Computed values

At the PBEsol level, Ce substituting for Ba in rock-salt BaO in Fm-3m (25% Ce) (remark: doubtful: the moment doesn't fit the electron count, so bands are partly filled on this k-mesh) shows a total spin magnetic moment of the cell of 1.585 μB and a largest local magnetic moment (spin contribution) of 0.996 μB.

According to r2SCANh, neutral V$_\text{In}$ (site 3 of 5) in In$_{5}$NP$_{2}$As$_{2}$ in Cm (supercell of 30 atoms) (remark: doubtful) has a total spin magnetic moment of the cell of 0.500 μB and a largest local magnetic moment (spin contribution) of 0.066 μB.

According to AM05, Nb substituting for Zr (site 1 of 2) in HfZr3O8 in C222 (1 in 12) (remark: doubtful: the moment doesn't fit the electron count, so bands are partly filled on this k-mesh) has a total spin magnetic moment of the cell of 0.780 μB and a largest local magnetic moment (spin contribution) of 0.511 μB.

According to r2SCAN+D3(BJ), neutral V$_\text{Mo}$ (site 4 of 4) in Mo$_{4}$S$_{7}$Se in P3m1 (supercell of 36 atoms) (remark: doubtful: the moment doesn't fit the electron count, so bands are partly filled on this k-mesh) has a total spin magnetic moment of the cell of 1.362 μB and a largest local magnetic moment (spin contribution) of 0.148 μB.

According to LDA, I$_\text{S}$ (site 2 of 5) in ZrHf$_{4}$S$_{5}$Se$_{5}$ in P3m1 (1 in every 15 substituted) (remark: doubtful) has a total spin magnetic moment of the cell of 0.008 μB and a largest local magnetic moment (spin contribution) of 0.001 μB.

At the HISS level, As$_\text{Se}$ in SnAuScS$_{2}$Se in Cmcm (1 in every 6 substituted) (remark: doubtful) shows a total spin magnetic moment of the cell of 0.250 μB and a largest local magnetic moment (spin contribution) of 0.063 μB.

At the r2SCAN+rVV10 level, Zn substituting for Ga (site 2 of 2) in BaGa4O7 in Pmn21 (1 in 16) shows a total spin magnetic moment of the cell of 1 μB and a largest local magnetic moment (spin contribution) of 0.301 μB.

According to HLE16, neutral V$_\text{N}$ (site 1 of 8) in Al$_{6}$InScN$_{8}$ in P3m1 (supercell of 64 atoms) (remark: doubtful) has a total spin magnetic moment of the cell of 1.007 μB.

At the HLE16 level, Mg$_\text{In}$ (site 4 of 4) in In$_{2}$SiO$_{5}$ in P$\bar{1}$ (1 in every 8 substituted) shows a total spin magnetic moment of the cell of 1.003 μB and a largest local magnetic moment (spin contribution) of 0.173 μB.

According to r2SCAN+D3(BJ), Au$_\text{Zn}$ (site 2 of 2) in BiZn$_{2}$ScO$_{6}$ in R3 (1 in every 8 substituted) has a total spin magnetic moment of the cell of 1 μB and a largest local magnetic moment (spin contribution) of 0.472 μB.

At the r2SCAN+D3(BJ) level, Se$_\text{Br}$ in TiHfBr$_{6}$ in P$\bar{3}$1m (dopant: Se, 5.56%) shows a total spin magnetic moment of the cell of 2.993 μB and a largest local magnetic moment (spin contribution) of 1.446 μB.

According to r²SCAN, K substituting for Nb in ferroelectric LiNbO3 in R3c (12.5% K) has a total spin magnetic moment of the cell of 4 μB and a largest local magnetic moment (spin contribution) of 0.821 μB.

At the r2SCAN+rVV10 level, Ti$_\text{Zr}$ in VZr$_{2}$Hf$_{2}$S$_{10}$ in C2/m (1 in every 4 substituted) shows a total spin magnetic moment of the cell of 2 μB and a largest local magnetic moment (spin contribution) of 1.089 μB.

At the r2SCAN+rVV10 level, P$_\text{Se}$ (4-fold site) in Cd$_{3}$PbSe$_{2}$Te$_{2}$ in Cm (1 in every 8 substituted) (remark: doubtful) shows a total spin magnetic moment of the cell of 0.333 μB and a largest local magnetic moment (spin contribution) of 0.072 μB.

At the vdW-DF-cx level, a neutral Li vacancy in Na2Li2HfO4 in C2/m (27-atom cell) shows a total spin magnetic moment of the cell of 1 μB and a largest local magnetic moment (spin contribution) of 0.215 μB.

At the LDA level, Sb$_\text{Hf}$ in HfAg$_{2}$Rb$_{2}$S$_{4}$ in C222 (1 in every 4 substituted) shows a total spin magnetic moment of the cell of 0.998 μB and a largest local magnetic moment (spin contribution) of 0.134 μB.

At the r²SCAN level, neutral V$_\text{La}$ in La$_{2}$MgGeO$_{6}$ in R$\bar{3}$ (supercell of 30 atoms) shows a total spin magnetic moment of the cell of 3 μB and a largest local magnetic moment (spin contribution) of 0.549 μB.

According to LDA, neutral V$_\text{H}$ in CsAsH in C2/m (supercell of 54 atoms) (remark: doubtful: the moment doesn't fit the electron count, so bands are partly filled on this k-mesh) has a total spin magnetic moment of the cell of 0.745 μB and a largest local magnetic moment (spin contribution) of 0.341 μB.

According to rVV10, neutral V$_\text{Ag}$ in BiAgSBr$_{2}$ in Cmcm (supercell of 30 atoms) (remark: doubtful) has a total spin magnetic moment of the cell of 0.367 μB and a largest local magnetic moment (spin contribution) of 0.045 μB.

At the r²SCAN level, Au$_\text{Ni}$ in wolframite-type MoNiO$_{4}$ in P2/c (1 in every 4 substituted) (remark: not the ground state) shows a total spin magnetic moment of the cell of 6.975 μB and a largest local magnetic moment (spin contribution) of 1.665 μB.

According to LDA, Si$_\text{B}$ in HZn$_{2}$BO$_{4}$ in P2$_{1}$ (dopant: Si, 25%) has a total spin magnetic moment of the cell of 1 μB and a largest local magnetic moment (spin contribution) of 0.580 μB.

At the PBEsol level, a neutral Si vacancy in Cs2SiS3 in C2/m (36-atom cell) shows a total spin magnetic moment of the cell of 2 μB and a largest local magnetic moment (spin contribution) of 0.454 μB.

According to r2SCAN+rVV10, Fe$_\text{Ga}$ (next to 3 As and 1 P) in Al$_{2}$Ga$_{3}$P$_{2}$As$_{3}$ in C2 (1 in every 9 substituted) has a total spin magnetic moment of the cell of 5 μB and a largest local magnetic moment (spin contribution) of 3.581 μB.

At the rev-vdW-DF2 level, Au$_\text{Mg}$ (site 3 of 3) in Mg$_{4}$STe$_{3}$ in Pmn2$_{1}$ (1 in every 16 substituted) shows a total spin magnetic moment of the cell of 0.998 μB and a largest local magnetic moment (spin contribution) of 0.187 μB.